- monoclinic KPrPdO$_{3}$ [C2/m, #12]: r2SCAN occupation n_2p per O atom 5.0, VBM-referenced center of mass of the occupied O 2p partial DOS -2.80 eV
- YNiB4 [Pbam]: r2SCAN reflectance at 450 nm 38 %, reflectance at 550 nm 36 %, reflectance at 633 nm 42 %, reflectance at 650 nm 42 %
- YPtCuGa2 [P4/nmm]: r2SCAN stiffness coefficient c$_{11}$ 137 GPa, stiffness coefficient c$_{12}$ 106 GPa, stiffness coefficient c$_{13}$ 111 GPa, stiffness coefficient c$_{33}$ 158 GPa, stiffness coefficient c$_{44}$ 32.7 GPa, stiffness coefficient c$_{66}$ 28.5 GPa
- rhombohedral Sc$_{4}$Pt$_{2}$AgAu [R$\bar{3}$m, #166]: r2SCAN wavelength of the reflectance dip 460 nm, reflectivity at the dip wavelength 22 %
- rhombohedral Sr$_{2}$YPt$_{9}$ [R$\bar{3}$m, #166]: r2SCAN DOS at the Fermi level 0.61 per eV per atom
- rhombohedral CaZnPI [R$\bar{3}$m, #166]: r2SCAN+rVV10 shifted to the HSE06 gap RI at 589 nm (polarization ⊥ c) 2.79, RI at 589 nm (along c) 2.64
- orthorhombic Rh$_{4}$SnSb [Cmcm, #63]: r2SCAN width of the photon-energy range with hyperbolic dispersion 0.00 eV, average interband ε₂ between 800 and 2500 nm 39
- CePdCl6 [P-1]: r2SCAN+rVV10 hole effective mass at 23° from the normal to the ab plane 2.9 m_0, hole mass m$_{h}$ at 13° off the b-axis 7.3 m_0, m$_{h}$* (8° from a*) 16 m_0
- monoclinic Y$_{2}$Nb$_{2}$C$_{3}$ [C2/m, #12]: r2SCAN reflectance at 450 nm 38 %, reflectance at 550 nm 40 %, reflectance at 633 nm 48 %, reflectance at 650 nm 48 %
- triclinic C$_{16}$H$_{10}$F$_{2}$O$_{3}$ [P$\bar{1}$, #2]: r2SCAN band gap E$_{g}$ neglecting spin-orbit coupling (r2SCAN) 2.42 eV
- orthorhombic tungsten trioxide (WO$_{3}$) [Pnma, #62]: r2SCAN electron effective mass 0.32 m_0 [lab value: WO3 (P21/c): electron mass = 0.9 m_e (298 K, approximate value)]
- orthorhombic La$_{3}$CoSn$_{2}$ [Pnma, #62]: r2SCAN DOS at the Fermi level 0.51 per eV per atom
- monoclinic GdNi$_{2}$O$_{4}$ [C2/c, #15]: HSE06 theoretical bandgap energy 2.32 eV
- hexagonal Sr$_{3}$Zn$_{2}$Al$_{4}$ [P$\bar{6}$m2, #187]: r2SCAN imaginary part of the dielectric constant due to interband transitions at 3 eV 9.1, imaginary part of the dielectric constant due to interband transitions at 5 eV 4.0
- monoclinic NaLaCl$_{4}$ [C2/c, #15]: r2SCAN+rVV10 shifted to the HSE06 gap n$_{∞}$ 1.75, high-frequency dielectric constant 3.06, n at 589 nm 1.77, Δn(λ → ∞) 0.033, birefringence (λ = 589 nm) 0.036, V$_{d}$ 43
- triclinic SbPO$_{2}$F$_{6}$ [P$\bar{1}$, #2]: r2SCAN+rVV10 elastic shear modulus 7.7 GPa, elastic modulus (E) 19.9 GPa, Poisson ratio 0.29, mass density 3.65 g cm⁻³, inverse volume compressibility 15.4 GPa, universal elastic anisotropy index 1.8